DFT results

We ran r2SCAN+U on CdMoO2(PO4) (P2_1/c) and found that its magnetic moment is 0.00 μ_B/atom.
When Na2RhTeO6 (R3) is calculated with DFT-r2SCAN, the magnetic moment is 0.00 μ_B/atom.
When TiV2Mo (P4/mmm) is calculated with DFT-r2SCAN, the magnetic moment is 0.00 μ_B/atom.
When CuFeAlS4 (P4_122) is calculated with DFT-r2SCAN, the magnetic moment is 0.00 μ_B/atom.
We ran DFT-r2SCAN on YMn2Ga2C (P4/mmm) and found that its magnetic moment is 0.00 μ_B/atom.
We ran DFT-r2SCAN on Gd4ZrO4Se4 (C2/m) and found that its magnetic moment is 0.00 μ_B/atom.
We ran DFT-r2SCAN on Y2ZrGa2 (P4/mbm) and found that its magnetic moment is 0.00 μ_B/atom.
When Ti3Cu2In3 (P-62m) is calculated with DFT-r2SCAN, the magnetic moment is 0.01 μ_B/atom.
We ran DFT-r2SCAN on Li2Ba2PtO6 (R-3m) and found that its magnetic moment is 0.18 μ_B/atom.
We ran DFT-r2SCAN on La4SnGe (P2_1/m) and found that its magnetic moment is 0.00 μ_B/atom.
We ran r2SCAN+U on NaBiCu2F8 (I422) and found that its magnetic moment is 0.00 μ_B/atom.
When Hf5ZrFe4 (P4/mmm) is calculated with DFT-r2SCAN, the magnetic moment is 0.00 μ_B/atom.